- Li₂SrGeS₂Se₂ [C2]: PET-OMat-S (machine-learned potential) volume 23 Å³/atom
- Al₁₀TiW [P312]: WC volume 16 Å³/atom